{"formula": "V9Mo", "sg": "C2/m", "xc": "DFT (r2SCAN)", "number of electrons in occupied 3d states per V atom": 4.0, "barycentre of the filled part of the V 3d band referenced to the Fermi energy [eV]": -1.45, "number of electrons in occupied 4d states per Mo atom": 5.5, "barycentre of the filled part of the Mo 4d band referenced to the Fermi energy [eV]": -2.19}
{"formula": "Cs2KTlBr6 (cesium potassium thallium bromide)", "sg": "No. 225", "xc": "r²SCAN+rVV10", "ΔE_hull [meV atom⁻¹]": 34, "cohesive energy Ec [eV atom⁻¹]": 2.85, "D_calc [g cm⁻³]": 4.26, "formation energy per atom including spin-orbit coupling [eV atom⁻¹]": -1.465}